Calculated properties

| formula | case | theory | remark | Zn 2p core-level shift (CLS) from the mean Zn binding energy in the pristine film [eV] |
|---|---|---|---|---|
| amorphous InGaZnO4 (cooled at 270 K/ps) | Zn atom (neighbours O at 1.86, 1.90 and 2.00 Å; nearest metal Ga at 3.03 Å; 2.63 Å from the defect) at interstitial H (charge +1; as a hydroxyl; nearest metals Zn at 2.4 Å, Zn at 2.6 Å, In at 2.7 Å, Ga at 3.0 Å and In at 3.0 Å) | HSE06 ΔSCF on r2SCAN geometries | not checked against measurements; a learned potential made the glass; includes a lasting rearrangement of the glass; without the cell's charged background, about 0.2 eV higher per unit of positive charge | 0.41 |